Computed values

HSE06 on r2SCAN geometries run on amorphous InGaZnO4 generated with a cooling rate of 270 K/ps, Zn atom (bonded to 4 O and 1 H; to 5 O without the defect; 1.80 Å from the defect) at an O vacancy holding one H (charge +1; as H on metal; the missing O was bonded to 2 In, 1 Ga and 1 Zn; nearest metals In at 2.0 Å, Zn at 2.2 Å, In at 2.8 Å, Ga at 3.3 Å and Ga at 3.5 Å) (remark: such values missed their lab check; a learned potential made the glass; includes a lasting rearrangement of the glass) finished: C_Q (e²qQ/h) of ⁶⁷Zn = -12.8 MHz